An isolated sheet of ordered GaSe0.75S0.25 [Pmc21] (1 layer) was studied in HISS+SOC, where its computed smallest direct gap equals 3.318 eV.
Within LDA, O replacing B in AlB2-type YB2 (1 in 16) is found to have a density of states N(E) averaged over approximately E_F ± 0.4 eV of 0.284 states/eV per atom.
Cs4KCuBi2 [R-3m] was studied in PET-OMat-S (machine-learned potential), where its enthalpy of formation equals -0.26 eV/atom.
Bi replacing Sn in barium gold tin sulfide BaAu2SnS4 [C2221] (1 in 4) was studied in optB86b-vdW (remark: doubtful: it includes the strain energy of another functional's geometry), where its energy of substitution equals 1.17 eV.
A neutral Ta vacancy (site 1 of 2) in Zr3Ta2AlC2 [P3m1] (32-atom cell, from the pure elements) was studied in rev-vdW-DF2 (remark: doubtful: it includes the strain energy of another functional's geometry), where its energy of formation equals 3.53 eV.
Within MS1, an isolated sheet of NaCN4H3O [Pmma] (1 layer) is found to have a m_e* of 1.13 mₑ.
Within HSE12, the (001) face of Zr-Ti-Sn compound ZrTiSn [P4/nmm] (7.7 Å film) is found to have a work function of 3.60 eV.
Au substituting for Co (site 1 of 4) in Co4Si5 [P21/m] (1 in 16) was studied in r²SCAN, where its a equals 5.515 angstrom, its lattice parameter b equals 3.462 angstrom, its lattice constant c equals 11.61 angstrom, its mean dopant–neighbour distance over the 6 closest atoms equals 2.481 angstrom and its ΔV_atom/V_atom equals 2.275 %.
Within r²SCAN, Ge replacing In in ordered In0.5Al0.5P [I-42d] (1 in 8) is found to have an a of 5.682 angstrom, a lattice constant c of 11.24 angstrom, a mean dopant–neighbour distance over the 4 closest atoms of 2.468 angstrom and a ΔV_atom/V_atom of -0.806 %.
Within GGA-PBEsol, a neutral La vacancy in La2Pt3AgSn4 [P-4m2] (30-atom cell, from the pure elements) is found to have an energy of formation of 4.20 eV.
Within revTPSS, SrCaNCl [R3m] is found to have a computed smallest direct gap of 2.136 eV.
Within GGA-PBEsol, the (001) face of Co-Pd-Ni compound Co2PdNi6 [C2/m] (14.2 Å film) is found to have a work function of 4.68 eV.